Crystal & Symmetry & Theory & Remark & Mixing energy relative to In$_2$Se$_5$ and Al$_2$Se$_5$ in the Cc structure [meV/atom] \\
\hline
triclinic AlIn$_3$Se$_{10}$ & P1 & Hartree-Fock & doubtful: it includes the strain energy of another functional's geometry & 6.441 \\